Simulation summary

Within GGA-PBEsol, Al3CuPtCo (Cmmm) is found to have a density of states within about 0.4 eV of the Fermi energy of 0.408 states/eV per atom.